Computed values

compound  space group  case  functional  remark  result
potassium samarium hafnium oxide KSmHf$_2$O$_6$  Pmn2$_1$  -  r²SCAN  -  ρ 8.02 g/cm3; energy above the lowest-energy combination of other phases -4 meV/atom
Sc$_2$NS  P6$_3$/mmc  -  r²SCAN  -  resistivity ρ at 300 K 27.6 μΩ cm
Sc2MgRe  P4/mmm  -  r²SCAN  -  ΔE$_f$ -0.09 eV per atom
sodium calcium zirconium oxide Na$_2$CaZrO$_4$  P1  -  an optimally tuned hybrid with spin-orbit coupling  -  calculated band gap 6.12 eV
NiGe$_3$P$_4$  P-43m  -  r²SCAN  -  ΔE$_f$ -0.16 eV per atom
potassium mercury carbide K$_4$HgC$_{16}$  P-3m1  wavelength: 633, thickness: 10  PBEsol  -  CIELAB a* 20; colour coordinate b* 55; metric chroma (C*) 59; fraction of incident solar radiation absorbed by a flat surface 50 %; daylight transmittance at a film thickness of 10 nm 91 %; hyperbolic bandwidth 0.40 eV
Zr$_2$NH$_2$  P-3m1  -  r²SCAN  -  resistivity ρ at 300 K 17.7 μΩ cm
zinc platinum oxide Zn$_4$PtO$_5$  P4$_2$/mmc  temperature: 300  Boltzmann equation in PET-MAD, on a structure that the potential relaxed and DFT didn't  -  directionally averaged lattice contribution to the thermal conductivity at 300 K (MLFF + BTE) 24.85 W m⁻¹ K⁻¹; lattice thermal conductivity (LTC) along the highest-LTC direction, MLFF-based BTE, 300 K 28.49 W m⁻¹ K⁻¹; min. principal κ$_L$ (300 K, BTE, MLIP) 17.57 W m⁻¹ K⁻¹; ratio of maximum to minimum directional lattice thermal conductivity at 300 K from the Boltzmann transport equation with a machine learning interatomic potential 1.62; MLIP-BTE average κ$_{lat}$ at 300 K with no isotope scattering 26.67 W m⁻¹ K⁻¹; average phonon linewidth-to-frequency ratio at 300 K from the Boltzmann transport equation with a machine-learned interatomic potential 0.6 %
neodymium silver telluride NdAgTe$_2$  P2$_1$2$_1$2  -  r²SCAN  4f levels left out  calculated band gap 0.88 eV
Mg$_2$SbN$_3$  C2/m  -  r²SCAN  -  magnetic moment 0.00 μB per atom
intermetallic LiCaAl  Imma  -  isotropic Eliashberg theory in PBEsol  -  superconducting critical temperature T$_c$ from the isotropic Eliashberg equations 0.0 K
calcium lutetium tin oxide Ca$_3$Lu$_2$Sn$_3$O$_{12}$  Ia-3d  -  r²SCAN  -  magnetic moment 0.00 μB per atom